With SCAN, we obtain for ZrNbN$_2$ (space group P$\bar{6}$m2) (under uniaxial strain of +2.4% in the [11$\bar{2}$0] direction) a D(E) averaged from about 0.2 eV below to about 0.2 eV above E$_F$ of 0.412 states/eV per atom and a ⟨v$_F$⟩ of 4.180 10⁵ m/s. Calculations on ThCoPb (space group P$\bar{6}$2m) with DFT-r2SCAN yield a D(E) averaged from about 0.2 eV below to about 0.2 eV above E$_F$ of 0.312 states/eV per atom. With DFT-r2SCAN, we obtain for rock-salt InAs (space group Fm-3m) a D(E) averaged from about 0.2 eV below to about 0.2 eV above E$_F$ of 0.546 states/eV per atom, a ⟨v$_F$⟩ of 7.835 10⁵ m/s, a Voigt–Reuss–Hill shear modulus of 33.78 GPa, a Young's modulus (Voigt–Reuss–Hill average) of 87.82 GPa, a C$_{11}$ of 148.7 GPa and a C$_{12}$ of 35.38 GPa. In the lab, InAs (F-43m) shows a Young's modulus of 74 GPa. In the lab, InAs (zincblende, F-43m) shows a shear modulus of 31.4 GPa (isotropic polycrystal average). Calculations on hexagonal nickel(II) sulfide (at the lattice parameters of NiAs) with DFT (LDA) yield a D(E) averaged from about 0.2 eV below to about 0.2 eV above E$_F$ of 0.829 states/eV per atom, a ⟨v$_F$⟩ of 3.259 10⁵ m/s and a largest local spin magnetic moment μ$_{spin}$ of 0.000 μB. Experimentally, unstrained NiS (B8 (NiAs type), P63/mmc) has an ordered moment of 1.5 μB (for Ni, at 0 K).